V3Ru3Ga2 (No. 160), (11-20) surface plane, 10.5 Å film / vdW-DF3-opt2 / D(E) averaged from about 0.2 eV below to about 0.2 eV above EF: 0.878 states/eV per atom
V (Im-3m), (111) surface, 7.7 Å film / DFT-LDA / D(E) averaged from about 0.2 eV below to about 0.2 eV above EF: 1.504 states/eV per atom
Ta4W3 (No. 8), (010) surface plane, 8.0 Å film / DFT (PBEsol) / vacuum work function: 4.1 eV
Ag2SiSe3 (No. 14) / r2SCAN+rVV10 / reciprocal of the direction-averaged inverse hole effective mass: 1.133 m_e
IrCoCuAl (No. 216), (110) surface plane, 6.2 Å film / hybrid DFT (HSE06) / vacuum work function: 4.8 eV
Li4OsH6 (No. 167), neutral osmium monovacancy, 44-atom cell / DD-RSH-CAM / total spin moment per cell: 2 μB / highest spin magnetic moment among all atomic sites: 0.937 μB
Cu2ZnBr4 (P-42m) / BLYP / conduction-band effective mass: 0.27 m_e
Bi (P63/mmc), neutral Bi interstitial, 32-atom cell / hybrid DFT (HSE06) / calculated E_gap (HOMO-LUMO): 0.000 eV
Cs2PoI6 (Fm-3m), (111) surface, 13.5 Å film / DFT (r2SCAN) / specific surface energy: 0.1 J m⁻²
BaAuFeF6 (No. 5) / B3LYP / net spin moment: 0.6 μB per atom
Hg3SeTe2 (No. 44) / r2SCANh (remark: doubtful) / calculated E_gap (HOMO-LUMO): 0.177 eV
Mg2Co3CuO6 (Pm) / DFT (PBEsol) (remark: not the ground state) / D(E) averaged from about 0.4 eV below to about 0.4 eV above EF: 0.841 states/eV per atom / electron spin polarization in an energy window around EF: -57.85 % / highest spin magnetic moment among all atomic sites: 2.484 μB